DFT results

* orthorhombic Ca2CdO3 (Immm): HISS calculated Eg^dir 5.019 eV
* orthorhombic RuCu3Al8 (C222), V_Cu× center (site 3 of 3), 36-atom cell, μi = μi(pure element): SevenNet-0 (machine-learned potential) (remark: doubtful: it relaxed to a cell whose proportions differ from the given one's by over 8%) defect formation enthalpy ΔHf 0.6 eV
* monoclinic Co2PtNi3 (C2/m), V_Pt× center, 36-atom cell, μi = μi(pure element): r²SCAN (remark: doubtful: it includes the strain energy of another functional's geometry) defect formation enthalpy ΔHf 1.9 eV
* monoclinic MgZrTiO5 (C2/m), (001) facet, 10.2 Å thick film: WC ionization potential 5.7 eV
* Rb2LiAlF6 (P-3m1), (11-20) surface, 5.9 Å film: GGA-PBEsol surface energy 0.2 J/m2
* Nb2AlC MAX phase (P6_3/mmc), F_C center, 1 of 8 replaced: GGA-PBEsol DOS within ~0.4 eV of EF 0.365 states/eV per atom
* orthorhombic UTcC2 (Pnma), (001) facet, 5.5 Å thick film: MACE-MPA-0 (machine-learned potential) surface energy 2.3 J/m2
* tetragonal Mg2Ir2Si (P4/mbm), (100) facet, 9.1 Å thick film: HSE06 vacuum work function 4.0 eV
* tetragonal Rh2PdSi2 (P4/mbm), (101) facet, 10.3 Å thick film: HISS calculated energy band gap 0.0 eV
* monoclinic Ti4CrCN4 (C2/m), V_Ti× center (next to 1 C and 5 N), 30-atom cell, μi = μi(pure element): MACE-MPA-0 (machine-learned potential) (remark: not the ground state) defect formation enthalpy ΔHf 4.3 eV
* monoclinic Ta2Re5 (C2/m): HSE06 calculated energy band gap 0.0 eV
* tetragonal Ta2S (P4/nmm), two-dimensional structure, 2 layers thick: rVV10 DOS within ~0.2 eV of EF 0.639 states/eV per atom
* rhombohedral AgSnBi (R-3m), (10-11) facet, 11.5 Å thick film: r²SCAN surface energy 0.5 J/m2
* tetragonal Ba2TiRuO6 (I4/mmm): PBEsol+DMFT highest long-lived on-site d-electron moment in the paramagnetic (PM) phase 1.567 Bohr magnetons, largest instantaneous d-electron local moment 1.997 Bohr magnetons
* trigonal PbAl2ZrO6 (P-3m1): GGA-PBEsol direction-averaged hole mass mh (harmonic mean) 1.431 m0, isotropic shear modulus μ (Hill approximation) 59.16 GPa, isotropic Young's modulus in the Voigt–Reuss–Hill (VRH) scheme 158.2 GPa, C11 200.8 GPa, C12 113.3 GPa
* trigonal Ag8Cu (P-31m): r²SCAN DOS within ~0.2 eV of EF 0.233 states/eV per atom